DFT results

PBEsol ΔSCF on r2SCAN+rVV10 geometries predicts that a surface Hf atom (bonded to 7 O, and to S of the adsorbate; 1.5 Å below the adsorbate-free surface's top heavy atom) beside reacted MeSH (split into CH3S (on Hf) and H (on O)) on clean (-111)-oriented monoclinic HfO2 surface (adsorbate coverage of 0.76 per nm²) (remark: its lab check passed, but had no case like this; its calibration, in a metal, may not carry over; other products may be lower; less sure for a transition metal in a compound) has a Hf 4f7/2 core ionization energy (relative to the vacuum level of the surface with no adsorbate, calibrated using one experimental peak) of 21.30 eV.